| Crystal | Symmetry | Case | Theory | Remark | Result |
|---|---|---|---|---|---|
| Sn3S2Se4 | P3m1 | - | PET-MAD-S 1.6+D3(BJ) (machine-learned potential) | - | bulk elastic modulus 37 GPa |
| orthorhombic TiVO4 | Pmmm | - | MS0 | - | net magnetization 0.2 μ_B/atom |
| orthorhombic Ba8Cu3Au3Zn2 | Fmm2 | Fmm2 configuration, 25% heteroatomic pairs | r2SCAN+SOC | doubtful: it includes the strain energy of another functional's geometry | enthalpy of formation -0.3 eV per atom |
| trigonal Zr2PdAuGa2 | P3m1 | P3m1 configuration, 25% heteroatomic pairs | PBEsol | - | density 10.04 g/cm^3; mean nearest-neighbour distance 2.678 Å; unit-cell edge length a 4.449 Å; lattice parameter c 24.14 Å |
| monoclinic SnPt3Te8 | P2/m | - | TASK | - | near-Fermi-level density of states (DOS, window half-width ≈ 0.4 eV) 0.269 states/eV per atom |
| orthorhombic W2MoGe6 | C222 | - | PBEsol | - | average volume per atom 15 A^3/atom |
| cubic TaIrCo4 | F-43m | - | PBEsol | - | enthalpy of formation -0.2 eV per atom |
| tetragonal CdCuZn2Se4 | I-42m | - | PET-OMat-S (machine-learned potential) | - | lowest zone-center optical phonon frequency (negative if imaginary) 57.63 1/cm |